Relaxed structures from a DFT study of the aqueous oxidation of the Si-H bond of Si(OH)3-H by peracetic acid with HF; 3 further explicit waters, its parts already together, multistep oxidation

They can include metastable forms and fragments. Learned potentials proposed many of the starting structures.

The reactants' complex (2 C, 1 F, 15 H, 9 O and 1 Si atoms, singlet), relaxed in B3LYP-D4 in a continuum of water:
28
pbc="F F F"
O -0.61 -0.257 2.137
Si -0.586 -1.901 1.866
O 0.983 -2.334 1.887
O -1.38 -2.238 0.477
H -1.256 -2.649 2.938
O 0.022 2.024 -2.19
O -1.319 1.947 -1.699
C -1.672 0.713 -1.304
C -3.077 0.684 -0.795
O -0.917 -0.244 -1.35
F 1.216 2.83 -0.111
O 1.726 -0.695 -2.125
O 1.599 1.167 1.503
O 2.718 -0.921 0.35
H -1.437 0.227 1.984
H 1.645 -1.873 1.309
H -1.263 -1.615 -0.277
H 0.519 2.356 -1.369
H -3.592 1.639 -0.953
H -3.039 0.455 0.281
H -3.614 -0.133 -1.297
H 2.136 0.433 1.076
H 2.142 0.028 -2.62
H 0.814 -0.381 -1.937
H 0.744 0.729 1.764
H 1.396 1.985 0.705
H 3.668 -1.109 0.354
H 2.433 -0.865 -0.605

The products' complex (2 C, 1 F, 15 H, 9 O and 1 Si atoms, singlet), relaxed in B3LYP-D4 in a continuum of water:
28
pbc="F F F"
O -0.136 1.741 0.105
Si 1.038 0.718 0.561
O 1.059 -0.515 -0.499
O 0.921 0.277 2.112
H 3.208 -1.815 3.185
O 2.353 -2.044 2.79
O -1.18 1.36 -2.301
C -1.118 0.359 -3.017
C -1.889 0.214 -4.294
O -0.365 -0.685 -2.728
F 2.461 1.47 0.475
O -2.338 2.195 1.76
O 2.374 -2.675 0.134
O -1.42 0.111 3.26
H -0.52 1.614 -0.81
H 1.586 -1.358 -0.304
H 0.018 0.16 2.55
H 1.89 -1.186 2.668
H -2.487 1.111 -4.488
H -2.544 -0.669 -4.223
H -1.189 0.037 -5.125
H 0.153 -0.572 -1.874
H -2.263 3.055 2.202
H -1.564 2.148 1.155
H 2.474 -2.538 1.111
H 3.277 -2.682 -0.22
H -1.918 -0.688 3.027
H -1.878 0.855 2.79

The reactants' complex (2 C, 1 F, 15 H, 9 O and 1 Si atoms, singlet), relaxed in B3LYP-D4 in a continuum of water:
28
pbc="F F F"
O 1.608 2.496 -1.684
Si 0.518 1.3 -1.932
O -0.83 1.473 -1.023
O 1.216 -0.184 -1.71
H 0.108 1.366 -3.339
O 0.001 -2.551 -1.68
O -1.364 -2.19 -1.458
C -1.636 -1.829 -0.187
C -3.086 -1.497 -0.03
O -0.795 -1.763 0.691
F 2.56 2.98 0.762
O -0.892 0.924 1.662
O 1.756 1.205 2.112
O 1.946 -1.096 0.706
H 1.961 2.689 -0.783
H -0.842 1.309 -0.048
H 1.641 -0.412 -0.841
H 0.443 -1.657 -1.804
H -3.165 -0.409 0.129
H -3.465 -2.003 0.869
H -3.673 -1.782 -0.911
H 1.976 0.346 1.666
H -0.994 -0.048 1.639
H -1.628 1.261 2.197
H 0.765 1.223 2.075
H 2.202 2.18 1.376
H 1.066 -1.527 0.762
H 2.604 -1.804 0.782

An intermediate (2 C, 1 F, 15 H, 9 O and 1 Si atoms, singlet), relaxed in B3LYP-D4 in a continuum of water:
28
pbc="F F F"
O 1.141 -1.127 -0.645
Si 0.188 -1.687 0.65
O -0.948 -0.562 1.212
O -1.012 -2.398 -0.376
H 0.586 -2.974 1.279
O 1.44 -1.114 1.895
O 1.542 0.316 2.152
C 2.475 0.949 1.424
C 2.651 2.366 1.878
O 3.092 0.418 0.515
F 0.361 -0.314 -2.766
O -2.547 0.713 -0.362
O -3.197 -1.434 -1.55
O -1.072 1.895 -2.092
H -2.41 -1.891 -1.135
H -0.619 0.045 1.892
H -0.733 -3.238 -0.769
H 1.971 -0.675 -0.372
H 3.623 2.436 2.393
H 2.683 3.02 0.995
H 1.855 2.681 2.563
H 0.687 -0.681 -1.864
H -1.91 0.263 0.297
H -1.963 1.236 -1.028
H -3.981 -1.877 -1.191
H -2.938 -0.089 -0.884
H -0.475 2.558 -1.71
H -0.49 1.165 -2.402

An intermediate (2 C, 1 F, 15 H, 9 O and 1 Si atoms, singlet), relaxed in B3LYP-D4 in a continuum of water:
28
pbc="F F F"
O 0.946 -0.128 -0.702
Si 0.219 -1.03 0.524
O -1.103 -0.315 1.248
O -0.931 -1.802 -0.689
H 0.742 -2.38 0.815
O 1.408 -0.532 1.792
O 1.304 0.825 2.291
C 2.113 1.705 1.671
C 2.11 3.027 2.373
O 2.754 1.432 0.671
F 0.104 0.763 -2.818
O -3.192 1.056 0.036
O -2.421 -0.317 -2.185
O 0.122 -3.62 -2.249
H -1.546 -1.231 -1.278
H -0.907 0.214 2.036
H -0.518 -2.507 -1.281
H 1.727 0.388 -0.4
H 3.08 3.137 2.885
H 2.024 3.826 1.624
H 1.302 3.098 3.112
H 0.447 0.388 -1.957
H -4.032 0.763 0.421
H -2.496 0.562 0.528
H -1.722 0.217 -2.608
H -2.813 0.269 -1.489
H 0.992 -3.353 -2.588
H 0.284 -4.457 -1.784
